Calculated properties

PBEsol ΔSCF on r2SCAN+rVV10 geometries run on Mo(110), with half a layer of O in threefold hollows (2×1), S atom (in SH; bonded to H, and to 3 Mo of the surface) of reacted H2S (split into SH (on Mo) and H (on Mo)), coverage 0.89 per nm² (remark: other products may be lower) finished: Fermi-referenced S 2p3/2 XPS binding energy calibrated to a single measured peak = 162.22 eV
r2SCAN ΔSCF on r2SCAN+rVV10 geometries run on (0001) face of ruthenium with 25% of its hcp hollows filled by oxygen in a 2×2 superstructure, S atom (bonded to 3 Ru of the surface) of reacted COS (split into CO (on Ru) and S (on Ru)), coverage 0.99 per nm² (remark: its lab check passed, but had no case like this; other products may be lower) finished: Fermi-referenced S 2p3/2 XPS binding energy calibrated to a single measured peak = 161.38 eV